Computed values

According to r²SCAN, substitutional cadmium on the scandium site in ScAl7N8 (Cm) (atomically ordered alloy) has a distance from the Cd atom to its nearest neighbour, N (charge 0) of 2.12 Å and a displacement of the Cd atom from the lattice site (charge 0) of 0.11 Å.